Computed values

## electron-impact cracking of ZrFCl2 gas to ZrFCl⁺ + Cl + 2e⁻
B2GP-PLYP-D3(BJ)//ωB97X-D3(BJ) results
remark: not checked against measurements
thermodynamic threshold (T = 0 K): 12.58 eV

## the gas-phase dissociative electron attachment e⁻ + HCOOH → HOCO + H⁻, parent molecule: formic acid
r²SCAN-D4//ωB97X-D3(BJ) results
remark: not checked against measurements
thermodynamic threshold (T = 0 K): 3.39 eV

## tetragonal (P42/nmc) ZrO2, clamped to the polar phase's (101) plane at -3% biaxial strain, in its own lowest orientation
r²SCAN+rVV10 results
remark: this method missed its lab check
one third of the trace of the static dielectric tensor at fixed strain: 34.3
zero-frequency out-of-plane permittivity, strain-clamped, with the fourfold axis roughly 45° from the film normal: 36.9
ε_min^S (static, smallest principal value): 17.5
intermediate principal component of the static permittivity tensor (clamped): 36.2
greatest principal value of the static relative permittivity tensor at zero strain change: 49.2

## InGaZnO4 [P2/m], Li on Zn's site next to N on O's site, with its cations ordered, in its lowest form at each charge
r²SCAN results
remark: its two charges lie on unlike sites or axes; not checked against measurements
ε(3+/1−) − Ev: 0.26 eV
∂(ε(+3/-1) − E_VBM)/∂P: -25 meV/GPa
rate of change with pressure of EC − ET for the (+3/-1) level: 45 meV/GPa

## Ge(100)-(2×1), with one OH and one H on each dimer, and every OH on the same side of the row, surface O atom (bonded to Ge, and to Si of the adsorbate; level with the adsorbate-free surface's top heavy atom) beside the adsorbed product of the step O-H* + SiMe3(NMe2) → O-SiMe3* + HNMe2, coverage 0.78 per nm²
HSE06 ΔSCF on r²SCAN+rVV10 geometries results
remark: its lab check passed, but had no case like this; the product may have lower forms
BE(O 1s) relative to E_vac of the surface prior to adsorption (single-line experimental calibration): 535.24 eV

## In-Ga-Zn oxide (amorphous, 5:1:3 metal atomic ratio), In atom (bonded to 5 O at 2.10 to 2.14 Å), melt-quench model no. 3, without defects
HSE06 on r²SCAN geometries results
remark: such values missed their lab check, which had only other elements; a learned potential made the glass
C_Q(¹¹⁵In): 181 MHz

## free-standing HfO2 slab (parent phase: monoclinic P21/c, orientation: (110), cation layers: 7), clean surface
LDA on r²SCAN+rVV10 geometries results
remark: not checked against measurements
E_surf (mean of both faces): 1.95 J m⁻²
excess energy over the monoclinic bulk crystal (space group P21/c): 660.0 meV per cation
magnitude of the vacuum potential step across the slab: 0.06 eV

## gaseous CoCp(C2H4), name: (cyclopentadienyl)(ethylene)cobalt
PBE0-D3(BJ)//ωB97X-D3(BJ) results
remark: not checked against measurements
ionization energy without geometry relaxation: 7.28 eV
adiabatic IP: 6.73 eV
vertical electron affinity (VEA): 0.04 eV
adiabatic electron affinity (AEA): 0.46 eV
vertical electron detachment energy of the anion: 0.53 eV

## Pt monomer on Ni(110)
transition-state theory on RPBE results
remark: the same calculation in r2SCAN+rVV10 missed its lab check on barriers
rate constant k_hop(25 °C) per path, easiest direction: 2900 s⁻¹
rate constant k_hop(100 °C) per path, easiest direction: 160000 s⁻¹
rate constant k_hop(250 °C) per path, easiest direction: 1.6e+07 s⁻¹
rate constant k_hop(400 °C) per path, easiest direction: 2e+08 s⁻¹

## polar Pca2₁ Hf0.5Zr0.5O2 containing Gd on 6.25% of cation sites together with compensating O-site vacancies on 1.56% of O sites, (111) growth plane, +3% biaxial strain, disorder represented by a single quasi-random Hf15Zr15Gd2O63 supercell
r²SCAN+rVV10 results
remark: not checked against measurements
one third of the trace of the static dielectric tensor at fixed strain: 30.0
κ along the surface normal of the film (static, fixed strain): 28.6
tr(ε∞)/3: 4.81
ε11^S (static, a = long axis): 21.8
constant-strain static dielectric constant, b-axis component: 30.6
εc at fixed strain (static, polar axis): 37.7

## polar orthorhombic (Pca21) ZrO2 with In on 6.25% of the cation sites and compensating vacancies on 1.56% of the O sites, (001) film at 0% biaxial strain, one quasi-random Zr30In2O63 cell
r²SCAN+rVV10 results
average Bader charge per In atom: 2.00 e
average Bader charge per Zr atom: 2.69 e
average Bader charge per O atom: -1.34 e

## N2H4* → NH2NH* + H* on Ir(111) precovered with 3.9 NH/nm², 1.03 nm² surface supercell
harmonic transition-state theory on rev-vdW-DF2 results
remark: this method missed its lab check on clean surfaces' barriers; the layer has a lower arrangement that the search missed; the search may have missed a lower arrangement of the layer
log10 of the rate constant of the forward reaction in s⁻¹ at 200 °C: 6.5
log10 of the rate constant of the forward reaction in s⁻¹ at 300 °C: 7.4
log10 of the rate constant of the forward reaction in s⁻¹ at 400 °C: 8.1
log10 of the reverse rate constant in s⁻¹ at 300 °C, per site at unit coverages: 8.1

## wurtzite AlN (0001) slab model (space group P63mc, 6 cation layers, no substrate), 2×2 surface unit cell, area 33 Å², 3 F⁻ added to the positively charged face and an equal number of H⁺ to the negatively charged face
r²SCAN on r²SCAN+rVV10 geometries results
remark: not checked against measurements
E_surf (mean of both faces, relative to the crystal and free HF at 0 K): -0.10 J m⁻²
energy relative to bulk wurtzite (P63mc) and isolated HF at 0 K: -18.0 meV per cation
E(products) − E(reactants) per pair of charges put on the faces when the bare slab takes up HF: -5.457 eV

## w-AlN:Sc with Sc at 41.7% of cation sites, (0001)-oriented film at +1% biaxial strain, single Al28Sc20N48 special quasirandom structure, monodomain
r²SCAN+rVV10 results
remark: not checked against measurements
e31 piezoelectric coefficient: -0.81 C/m²
e15 piezoelectric coefficient: -0.15 C/m²
thin-film piezoelectric stress constant e31,f (clamped): -4.08 C/m²

## an extra Mo atom in amorphous Zr2Al2O7, charge +2, Fermi level at mid-gap, mean over cells' lowest sites
HSE06 on r²SCAN geometries results
remark: not checked against measurements; a learned potential made the glass
solution energy relative to a free Mo atom: -4.25 eV

## Σ37 (43-70) twin boundary in WC-type TaN
r²SCAN results
remark: not checked against measurements
work of decohesion to relaxed, pristine free surfaces: 4.49 J m⁻²
perfect-crystal cleavage energy for the planes of the boundary: 6.69 J m⁻²